{"formula": "intermetallic Y₂MgPd₉", "sg": "P4/mmm", "xc": "r2SCAN", "unscreened plasma energy of the conduction electrons [eV]": 4.17, "lowest unscreened intraband plasma energy over electric-field directions [eV]": 3.50, "lowest plasmon frequency [eV]": 9.06, "solar-weighted absorptance of an optically thick sample [%]": 46, "visible light transmission (VLT) through a 10 nm film [%]": 20, "energy width ΔE of the hyperbolic window [eV]": 0.00}
{"formula": "intermetallic SrLaNi₄", "sg": "F4̄3m", "xc": "r2SCAN", "unscreened plasma energy of the conduction electrons [eV]": 3.12, "lowest plasmon frequency [eV]": 9.19, "localised surface plasmon Q factor (−ε1/ε2) for 633 nm light": 0.09, "solar-weighted absorptance of an optically thick sample [%]": 41, "visible light transmission (VLT) through a 10 nm film [%]": 26, "average interband contribution to Im(ε) in the 800–2500 nm range": 44}